## indium monoantimonide (InSb) (F-43m), (111)[11-2] shear loading, all other σij = 0
r2SCAN meta-GGA results
shear modulus (at small strain): 17.9 GPa

## boron monophosphide (BP) (F-43m), (111)[-1-12] shear loading, all other σij = 0
r2SCAN meta-GGA results
shear modulus (at small strain): 159 GPa

## BN (P63mc), wurtzite structure, in shear on (0001) along [1-100], other stresses relaxed
r2SCAN meta-GGA results
shear modulus (at small strain): 350 GPa